Computed values

DFT-HSE06 predicts that interstitial Cl in amorphous In-Ga-Zn oxide (In:Ga:Zn = 1:3:6) (mean over sites, Fermi level at the conduction band minimum, against ½Cl2) (remark: a learned potential made the glass; not checked against measurements) has a formation energy in charge state -1 of -1.13 eV.